First-principles data

| Compound | Case | Method | Remark | Result |
|---|---|---|---|---|
| Cl_O in amorphous In-Ga oxide (In:Ga = 1:5) | mean over sites, Fermi level at the conduction band minimum, against ½Cl2 and ½O2 | HSE06 (relaxed in HSE06) | a learned potential made the glass; not checked against measurements | defect formation energy E^f[X^q] for q = +1 2.52 eV |
| NH2 on F/Ru(0001) at an F precoverage of 11.8 atoms/nm² | 1.02 nm² surface supercell | optB88-vdW//rev-vdW-DF2 | the same calculation in rev-vdW-DF2 missed its lab check on clean surfaces | energy of formation from NH3(g) and H2(g) -0.38 eV; adsorption energy difference from the bare surface (positive if weaker) 0.36 eV |
| c-C(CHCO)CHCHCHCH/Rh(100) | - | optB88-vdW//rev-vdW-DF2 | the same calculation in rev-vdW-DF2 missed its lab check | formation energy w.r.t. H2O(g) + CH4(g) + H2(g) 5.82 eV |
| an O vacancy near the interface of nitrided SiO2 on the polar faces of 4H-SiC | 5.4 Å into the amorphous SiO2 from interface 2, the C face, (000-1), of 4H-SiC against nitrided SiO2, at a site bonded to 2 Si, Fermi level at the VBM of 4H-SiC, against O2 molecules | DFT-HSE06 | one site in one model; the carrier is trapped on other atoms nearby; its rebonding leaves an atom further out short of a bond; not checked against measurements | E^f (q = +1) 4.27 eV |
| Cu(cyclo[CCHCHCHCH])(P(CH3)3) adsorbed on Al/Cu-terminated θ-CuAl2(101) | - | RPBE//rev-vdW-DF2 | the same calculation in rev-vdW-DF2 missed its lab check | formation energy ΔEf with respect to solid copper and gaseous CH4, PH3 and H2 8.26 eV |
| an O vacancy near the interface of amorphous SiO2 on β-Ga2O3(010) | 3.7 Å into the β-Ga2O3 from interface 1, at a site bonded to 3 Ga, Fermi level at the VBM of β-Ga2O3, against O2 molecules | HISS | one site in one model; not checked against measurements | E^f (q = +2) -2.67 eV; E^f (q = +1) 1.45 eV; E^f (q = 0) 5.04 eV |
| interstitial H near the interface of pseudomorphic Ge on Si(001) | 4.1 Å into the Si from interface 1, bonded to 2 Si at charge +1, bonded to 1 Si at charge -1, Fermi level at the VBM of Ge, against H2 molecules | DFT-HSE06 | one site in one model; its depth differs with its charge; not checked against measurements | E^f (q = +1) 1.82 eV |
| Hf on In's site near the interface of amorphous HfO2 on amorphous In2O3 | 1.6 Å into the amorphous In2O3 from interface 1, at a site bonded to 6 O, Fermi level at the VBM of amorphous In2O3, against hcp Hf and tetragonal In | HISS | one site in one model; a hybrid's energy for a metal is a doubtful reference; not checked against measurements | E^f (q = +1) -9.15 eV |
| TaH(NH2)Cp2 adsorbed on N-terminated ε-TaN(10-11) | - | optB88-vdW//rev-vdW-DF2 | the same calculation in rev-vdW-DF2 missed its lab check; an adsorbate's ring lies on the surface, and has nearly left its metal | formation energy ΔEf with respect to solid tantalum and gaseous CH4, NH3 and H2 6.57 eV |
| O_i near the SiO2/Si0.75Ge0.25(001) interface, Si0.75Ge0.25 coherently strained to Si | 7.0 Å into the Si0.75Ge0.25 from interface 2, bonded to 2 Si at charge 0, Fermi level at the VBM of Si0.75Ge0.25, against O2 molecules | DFT-r2SCAN | one site in one model; not converged with the cell's size; not checked against measurements | E^f (q = 0) -2.91 eV |
| interstitial O in amorphous In-Zn oxide (In:Zn = 2:1) | mean over sites, Fermi level at the conduction band minimum, against ½O2 | DD-PBE0 | a learned potential made the glass; not checked against measurements, and a related check on crystals missed | defect formation energy E^f[X^q] for q = -2 -1.03 eV |
| adsorbed O atom on the (321) surface of Mo precovered with 1.2 C6H5C2H5 per nm² | 1.67 nm² cell, PhEt: ethylbenzene | optB88-vdW//rev-vdW-DF2 | the same calculation in rev-vdW-DF2 missed its lab check on clean surfaces | energy of formation from H2O(g) and H2(g) -2.00 eV |
| extra O atom at an interstitial site near the amorphous HfO2/amorphous InGa3Zn2O8 interface | interface 1, 3.1 Å into a-HfO2, charge +2: bonded to 1 Hf + 2 O, charge -2: bonded to 4 Hf, EF at VBM of a-InGa3Zn2O8, against gas-phase O2 molecules | DFT-HSE06 | one site in one model; the defect moves or rebonds away from this site; not checked against measurements | E^f (q = +1) -1.02 eV; E^f (q = 0) 0.78 eV |
| self-trapped holes (a peroxide at charge +2) in amorphous Ga-Zn oxide (Ga:Zn = 2:1) | on atoms within a few Å of an O site at the top of the valence band, originally bonded to Ga at 1.82 Å, Zn at 1.85 Å, Zn at 1.91 Å, Fermi level at the conduction band minimum, against the perfect film | DFT-r2SCAN | a learned potential made the glass; not checked against measurements, and a related check on crystals missed; one site in one model; the holes would rather be in the valence band | defect formation energy E^f[X^q] for q = +2 4.14 eV |
| Cp adsorbed on Al-terminated NiAl(100) | - | rev-vdW-DF2 | this method missed its lab check | energy of formation from CH4(g) and H2(g) 3.73 eV |
| CF3CO on N/Ir(111) at an N precoverage of 3.9 atoms/nm² | 1.03 nm² surface supercell | r²SCAN+rVV10//rev-vdW-DF2 | the same calculation in rev-vdW-DF2 missed its lab check on clean surfaces | formation energy with H2O(g), CH4(g), HF(g) and H2(g) as reference species 4.08 eV; adsorption energy difference from the bare surface (positive if weaker) 0.36 eV |